Computed values

Compound	Symmetry	Theory	Remark	Enthalpy of mixing ΔH_mix with respect to pure Fm-3m lithium and Fm-3m silver [meV atom⁻¹]
AgLi	#123	PBEsol	doubtful: the cell and its end members may not have kept one structure	-182.8